Crystal & Space group & Theory & ΔE_mix vs. R3m SnGeSeTe and R3m SnGeSTe [meV atom⁻¹] \\
\hline
monoclinic Sn3Ge3SeS2Te3 & #8 & DFT-LDA & 2.252 \\